Calculated properties

r2SCAN+rVV10 predicts that the reaction AsH2C(CH3)3(g) → AsHC(CH3)3* + H* (dissociative adsorption) at the two atoms of one dimer (bare Si and bare Si) on 2×1-reconstructed Si(001), otherwise H-terminated (2.36 nm² surface cell) has a new As-Si bond length in the product of 2.38 Å and a new H-Si bond length in the product of 1.49 Å.